HSE06@PBE run on SiS2-type BeBr2, -1.2% uniaxial strain along [001] finished: calculated band gap = 6.55 eV
LDA run on MoSSe (P-6m2) finished: V/N = 18.2 Å^3/atom